Computed values

Task: estimate the r²SCAN result for tetragonal NiBiNO (space group P4/nmm, tetragonal) (at 12 GPa).
Answer: cell volume per atom 12.3 Å3/atom